Computed values

PET-OMat-S+D3(BJ) (machine-learned potential) run on AlAs6Ga5 (space group P31m) finished: formation energy = -0.3 eV/atom
HSE06 run on zinc-blende BP (space group F-43m), +2% uniaxial strain along [110] finished: calculated band gap = 1.8 eV; vs experiment: unstrained BP (adamantine, F-43m): band gap = 2.0 eV (300 K)
r2SCAN0 run on AgCl6CsSn (space group P312) finished: calculated smallest direct gap = 4.375 eV
PBEsol run on Ge2MoNb (space group P3m1) finished: lowest optical phonon at the zone centre (negative if imaginary) = 83.93 cm⁻¹, resistivity from phonons at 300 K (in the basal plane) = 39.62 μΩ cm, resistivity from phonons at 300 K (along c) = 44.41 μΩ cm, electron-phonon coupling constant λ = 0.558, electrons' mean free path at 300 K = 4.894 nm